- an NbOI2-type monolayer of TiOCl2, in a form that is antipolar, with alternate rows of cells reversed, on the polar form's lattice: DFT-r2SCAN (remark: not checked against measurements) total energy with respect to the polar structure -1.5 meV per 8-atom cell
- sheet of NbOI2-type NbOClBr, Cl side up and Br side down, undistorted form, cell fixed to the polar phase: DFT (LDA) (remark: not checked against measurements) total energy with respect to the polar structure 0.66 meV per 8-atom cell